WMoS$_3$Te [Pm], ultrathin sheet, layer count 1 by r2SCAN+rVV10 (remark: doubtful: it includes the strain energy of another functional's geometry) → E$_f$ -0.71 eV/atom
CaMg$_5$Ga$_2$ [Immm] by DFT (r2SCAN) → E$_f$ -0.21 eV/atom
In$_3$GaAl$_4$Sb$_3$As$_5$ [Pm] by vdW-DF2 → E$_f$ -0.33 eV/atom
CsNaPtAs$_2$ [Cmcm] by r2SCAN+D3(BJ) (remark: doubtful: it includes the strain energy of another functional's geometry) → E$_f$ -0.59 eV/atom
MgCdHg$_8$S$_8$Se$_2$ [C2] by DFT (PBEsol) → E$_f$ -0.34 eV/atom
KTl$_2$Br$_3$ [Immm] by hybrid DFT (HSE06) → E$_f$ -1.30 eV/atom
KRbCdCl$_2$Br$_2$ [Cmcm] by PET-OMAD-S+D3(BJ) (machine-learned potential) → E$_f$ -1.66 eV/atom
AgAuSn [F$\bar{4}$3m] by mBEEF (remark: doubtful: it includes the strain energy of another functional's geometry) → E$_f$ -0.17 eV/atom
NdPdGe$_2$ [Cmcm] by MS0 (remark: doubtful: it includes the strain energy of another functional's geometry) → E$_f$ -0.90 eV/atom
SrLa$_2$Cu$_4$Ag$_2$ [Amm2] by DFT (r2SCAN) → E$_f$ -0.17 eV/atom
Al$_3$GaSe$_6$ [Cm] by PBEsol+D3(BJ) (remark: doubtful: it includes the strain energy of another functional's geometry) → E$_f$ -0.64 eV/atom
Mg2Y3Au3In [Amm2] by DFT (r2SCAN) → E$_f$ -0.81 eV/atom
CrGaSe$_3$ [P2$_1$/m] by DFT (r2SCAN) (remark: doubtful: it includes the strain energy of another functional's geometry) → E$_f$ -0.73 eV/atom
Pd2Au7CuSn6 [Pm] by DFT (r2SCAN) → E$_f$ -0.12 eV/atom
Ba$_2$Sr$_2$Au$_4$AsP$_3$ [C2] by PET-MAD-S 1.6 (machine-learned potential) → E$_f$ -0.97 eV/atom
CdIn$_4$Sn$_4$ [Cm] by OFR2 → E$_f$ 0.08 eV/atom
CoNiCu$_3$ [R3m] by DFT (r2SCAN) → E$_f$ 0.06 eV/atom
Ti2RuAl3 [P63/mmc] by hybrid DFT (HSE06) (remark: doubtful: it includes the strain energy of another functional's geometry) → E$_f$ -0.57 eV/atom
RhPdBi4 [P4/mmm] by DFT (r2SCAN) → E$_f$ -0.18 eV/atom
Ag$_2$In$_2$SeTe$_3$ [C2] by hybrid DFT (HSE06) → E$_f$ -0.44 eV/atom
Y$_4$P$_3$Sb [Cmmm] by DFT (r2SCAN) → E$_f$ -1.72 eV/atom
VB [Pnma] by hybrid DFT (HSE06) → E$_f$ -1.00 eV/atom [measured: VB (Cmcm): formation enthalpy -138.49 kJ/mol (298 K)]
CsHgBrI$_2$ [P2$_1$/m] by DFT (r2SCAN) → E$_f$ -1.17 eV/atom
Hf$_4$C$_2$AsSe [P$\bar{6}$m2] by r2SCAN+SOC (remark: doubtful: it includes the strain energy of another functional's geometry) → E$_f$ -1.23 eV/atom
CaY$_2$Au$_2$AgIn$_3$ [Imm2] by PET-MAD-S 1.6 (machine-learned potential) → E$_f$ -0.74 eV/atom
ScZr$_2$Au$_6$ [C2/m] by vdW-DF3-opt2 (remark: doubtful: it includes the strain energy of another functional's geometry) → E$_f$ -0.67 eV/atom
Ti$_2$CrCo [P4/mmm] by DFT (r2SCAN) → E$_f$ -0.10 eV/atom
W$_3$ReSSe$_7$ [Pm] by DFT (LDA) (remark: doubtful: it includes the strain energy of another functional's geometry) → E$_f$ -0.51 eV/atom
Nb$_2$AgF$_{12}$ [P$\bar{1}$], ultrathin sheet, layer count 1 by HSE06+D3(BJ) (remark: doubtful: it includes the strain energy of another functional's geometry) → E$_f$ -2.67 eV/atom
AgSeO3 [No. 11] by rVV10 → E$_f$ -0.53 eV/atom
Ga3BNP3 [Cm] by PBEsol+D3(BJ) (remark: doubtful: it includes the strain energy of another functional's geometry) → E$_f$ -0.29 eV/atom
Ti$_3$Cr$_2$N$_5$ [Immm] by DFT (r2SCAN) → E$_f$ -1.50 eV/atom